PBEsol predicts that TiN: the TiN(001) surface with 3 O added, structure 70cd46 has a total energy change from the initial state of -1.44 eV.